{"formula": "Bi1 La2 Sb1 Sc1 Zr1", "sg": "Imm2", "xc": "LDA", "DOS near E_F (about ±0.4 eV) [states/eV per atom]": 1.404}